We ran rev-vdW-DF2 on the band of the rock of CH2 bonded to C and N (mixed with the rock of CH3 bonded to C; the lower in wavenumber of 2 such; 2 modes per cell) at the reacting site before the step O-H* + (O)2Hf(NEtMe)2* → (O)3Hf(NEtMe)* + HNEtMe (earlier: Hf(NEtMe)4 binds at O-H and loses NEtMe as HNEtMe, then the grafted group loses NEtMe as HNEtMe to another O-H) on a-SiO2 with 4.1 surface OH sites per nm² (cell covering 1.5 square nanometres) (remark: not checked against measurements; one small patch, and a learned potential made the glass) and found that its IR intensity per cell with the field normal to the surface is 0.2 km/mol. When the band of the umbrella of CH3 bonded to Al (the lower in wavenumber of 2 such; one mode per cell) at the reacting site before the step AlMe2* → AlMe* + Me* (earlier: AlMe3 monomer dissociates at its bond to Me) on bare amorphous InGaZnO4 (cell covering 1.2 square nanometres) is calculated with r²SCAN+rVV10 (remark: not checked against measurements; one small patch, and a learned potential made the glass), the IR intensity per cell with the field normal to the surface is 0.3 km/mol. When the band of the scissor of AsH2 bonded to Si (one mode per cell) at the reacting site after the step AsH3(g) → AsH2* + H* (at the two atoms of one dimer (bare Si and bare Ge)) on pristine Si(001)(2×1) (cell covering 2.4 square nanometres) is calculated with PBEsol (remark: not checked against measurements; the product may have lower forms), the IR intensity per cell with the field normal to the surface is 0.2 km/mol. We ran rev-vdW-DF2 on the band of the bend of CH bonded to two C and Ru (mixed with the C-C stretch of CH bonded to two C and Ru; the 3rd highest in wavenumber of 5 such; 2 modes per cell) at the reacting site after the step O-H* + RuCp2 → O-Ru(C5H5)* + CpH on hydroxylated α-Al2O3(0001), with 15.3 bridging OH per nm² (1.4 nm² cell) (remark: not checked against measurements; the product may have lower forms) and found that its IR intensity per cell with the field normal to the surface is 0.3 km/mol. When the band of the twist of NH2 bonded to two Si (mixed with the Mo-N stretch of N bonded to Mo and Si; one mode per cell) at the reacting site before the step N-MoF5* + NH3 → N-MoF4(NH2)* + HF (earlier: MoF6 binds at N-H and loses F as HF; one surface proton had also moved) on β-Si3N4(0001) with 6.0 NH2 and 6.0 NH per nm² (1.5 nm² cell) is calculated with rev-vdW-DF2 (remark: not checked against measurements), the IR intensity per cell with the field normal to the surface is 11 km/mol. When the band of the rock of CH3 bonded to C (mixed with the wag of CH2 bonded to C and three Mo; C-C stretch of CH3 bonded to C; the higher in wavenumber of 2 such; one mode per cell) at the reacting site before the step Et* → CH2=CH2* + H* (earlier: Et is adsorbed alone) on bare molybdenum (110) substrate (cell covering 1.1 square nanometres) is calculated with r²SCAN+rVV10 (remark: not checked against measurements), the IR intensity per cell with the field normal to the surface is 0.0 km/mol. When the band of the up-and-down vibration of H bonded to three Ru (mixed with the in-plane vibration of H bonded to three Ru; one mode per cell) at the reacting site after the step BH3 → BH2* + H* on bare ruthenium (0001) substrate (cell covering 1.0 square nanometres) is calculated with r²SCAN+rVV10 (remark: not checked against measurements; the product may have lower forms), the IR intensity per cell with the field normal to the surface is 0.0 km/mol. When the band of the O-H stretch of OH bonded to two Hf (one mode per cell) at the reacting site after the step O-H* + MoO2Cl2 → O-MoO2Cl* + HCl on amorphous HfO2 with 6.7 OH per nm² (1.2 nm² cell) is calculated with r²SCAN+rVV10 (remark: not checked against measurements; one small patch, and a learned potential made the glass; the product may have lower forms), the IR intensity per cell with the field normal to the surface is 24 km/mol. When the band of the bend of CH bonded to two C and Ru (mixed with the skeletal bend at CH bonded to two C and Ru; the 6th highest in wavenumber of 6 such; 5 modes per cell) at the reacting site after the step RuCp2 → Ru(C5H5)* + C5H5* on Ir(111) covered by a quarter monolayer of fcc-hollow O in a (2×2) structure (cell covering 1.0 square nanometres) is calculated with rev-vdW-DF2 (remark: not checked against measurements; the product may have lower forms), the IR intensity per cell with the field normal to the surface is 22 km/mol.